First-principles data

r2SCAN run on cubic perovskite KPaO3 finished: bulk modulus K = 144 GPa
r2SCAN+rVV10 run on MgHgPb2As4 (I-4, no. 82) finished: mass per unit volume = 6.67 g/cc, energy relative to competing phases = 162 meV per atom, E_coh = 2.69 eV atom⁻¹, DOS at the Fermi level = 0.01 per eV per atom
r2SCAN run on Co2InGe (Fm-3m, no. 225), (331) surface plane finished: surface energy = 0.83 J m-2
r2SCAN run on Ag2HgGeTeSe3 (P1, no. 1) finished: magnetic moment = 0.00 Bohr magnetons per atom